Calculated properties

r2SCAN run on Ni2HTeO6 (space group P1) finished: shear modulus = 58 GPa, Young's modulus = 149 GPa
r2SCAN run on MgAl2SiN4 (space group Pc, #7) finished: shear modulus = 121 GPa, Young's modulus = 301 GPa
r2SCAN run on Sr8Pd23HfO32 (space group I-4m2, #119) finished: shear modulus = 68 GPa, Young's modulus = 181 GPa
r2SCAN+rVV10 run on Pb3CdSe4 (space group R-3m, #166) finished: shear modulus = 25 GPa, Young's modulus = 65 GPa
r2SCAN+rVV10 run on Sc3Te4 (space group R3m, #160) finished: shear modulus = 18 GPa, Young's modulus = 46 GPa
r2SCAN run on Ba2MnO4 (space group Pnma, #62) finished: shear modulus = 25 GPa, Young's modulus = 68 GPa
r2SCAN run on Cr7Se8 (space group C2/m, #12) finished: shear modulus = 32 GPa, Young's modulus = 84 GPa
r2SCAN run on Li5GaGe2O8 (space group P2_1, #4) finished: shear modulus = 43 GPa, Young's modulus = 110 GPa
r2SCAN+rVV10 run on InSn2As (space group I-42d) finished: shear modulus = 23 GPa, Young's modulus = 60 GPa
r2SCAN+rVV10 run on AgAsS (space group Pnma, #62) finished: shear modulus = 10 GPa, Young's modulus = 29 GPa
r2SCAN+rVV10 run on Ba3Ga3N5 (space group C2/c, #15) finished: shear modulus = 31 GPa, Young's modulus = 84 GPa
r2SCAN+rVV10 run on ZrTe3 (space group P21/m) finished: shear modulus = 19 GPa, Young's modulus = 47 GPa
r2SCAN+rVV10 run on NaCaBr3 (space group R-3) finished: shear modulus = 9 GPa, Young's modulus = 24 GPa
r2SCAN+U+rVV10 run on Zn2WO4 (space group C2/c) finished: shear modulus = 47 GPa, Young's modulus = 121 GPa
r2SCAN run on AgGe32Si31 (space group P-43m, #215) finished: shear modulus = 44 GPa, Young's modulus = 113 GPa
PBEsol run on Ti16GaSi31 (space group C2, #5) finished: shear modulus = 118 GPa, Young's modulus = 281 GPa
r2SCAN run on La4Ga6O15 (space group Ima2) finished: shear modulus = 51 GPa, Young's modulus = 135 GPa
r2SCAN+rVV10 run on CdAs2 (space group P21/c) finished: shear modulus = 20 GPa, Young's modulus = 53 GPa
r2SCAN run on cubic Hf3N4 (space group I-43d) finished: shear modulus = 117 GPa, Young's modulus = 297 GPa
r2SCAN+rVV10 run on ordered Hg0.125Cd0.875Te (space group F-43m, #216) finished: shear modulus = 14 GPa, Young's modulus = 37 GPa
r2SCAN run on AlRu2O6 (space group P321, #150) finished: shear modulus = 134 GPa, Young's modulus = 340 GPa
r2SCAN run on LaCu5Sn (space group Pnma) finished: shear modulus = 47 GPa, Young's modulus = 123 GPa
r2SCAN run on MnGaSn (space group P4/nmm, #129) finished: shear modulus = 38 GPa, Young's modulus = 97 GPa
r2SCAN run on Ir5Sn7 (space group I4mm, #107) finished: shear modulus = 68 GPa, Young's modulus = 179 GPa
r2SCAN run on Sc4TlAl (space group P-6m2, #187) finished: shear modulus = 42 GPa, Young's modulus = 105 GPa
r2SCAN run on TlSr7Mg16O24 (space group Fmmm) finished: shear modulus = 72 GPa, Young's modulus = 180 GPa
r2SCAN run on FeRh7 (space group P4_332, #212) finished: shear modulus = 137 GPa, Young's modulus = 350 GPa
r2SCAN run on CTAS (CTAS) finished: shear modulus = 51 GPa, Young's modulus = 134 GPa
r2SCAN run on MgIn2GeN4 (space group I-42m, #121) finished: shear modulus = 70 GPa, Young's modulus = 181 GPa
r2SCAN run on CsBaFe4As4 (space group Cmmm) finished: shear modulus = 32 GPa, Young's modulus = 79 GPa
r2SCAN run on ordered ScSb0.5P0.5 (space group R-3m, #166) finished: shear modulus = 50 GPa, Young's modulus = 126 GPa
r2SCAN run on Al3Si (space group Pm-3m, #221) finished: shear modulus = 23 GPa, Young's modulus = 63 GPa